r2SCAN predicts that LaAlO3 (Imma) has a density-of-states mass of conduction electrons of 0.65 m_e, an effective conduction band density of states (300 K) of 1.3e+19 cm⁻³, an energy difference between the first and second conduction bands of 0.23 eV, a valence-band hole effective mass of 1.7 m_e, a valence-band density-of-states effective mass of 4.5 m_e and a Nv at 300 K of 2.4e+20 cm⁻³.

r2SCAN+rVV10 gives TlUSeS2 (Pmmn) a density-of-states mass of conduction electrons of 2.4 m_e, an effective conduction band density of states (300 K) of 9.1e+19 cm⁻³, a spacing of the two lowest conduction bands in the spin channel of the CBM of 0.00 eV, an energy offset to the CBM of the other spin channel of 0.87 eV, a valence-band hole effective mass of 0.85 m_e and a valence-band density-of-states effective mass of 2.7 m_e.

r2SCAN+rVV10 predicts that BaSr2S3 (P-3m1) has a density-of-states mass of conduction electrons of 1.1 m_e, an effective conduction band density of states (300 K) of 2.8e+19 cm⁻³, an energy difference between the first and second conduction bands of 1.64 eV, a valence-band hole effective mass of 0.96 m_e, a valence-band density-of-states effective mass of 1.6 m_e and a Nv at 300 K of 5e+19 cm⁻³.

r2SCAN predicts that Rb2BaPu3O12 (R-3m) has a density-of-states mass of conduction electrons of 9.3 m_e, an effective conduction band density of states (300 K) of 7.1e+20 cm⁻³, a spacing of the two lowest conduction bands in the spin channel of the CBM of 0.01 eV, a valence-band hole effective mass of 14 m_e, a valence-band density-of-states effective mass of 8.9 m_e and a Nv at 300 K of 6.7e+20 cm⁻³.